Computed values

NaMgAu2In2 (space group P-3m1)
functional: AM05
remark: doubtful: it includes the strain energy of another functional's geometry
heat of formation: -0.31 eV/atom

B19 WIr (space group Pmma)
functional: optB88-vdW
softest optical mode frequency at q = 0 (negative if unstable): 91.10 cm⁻¹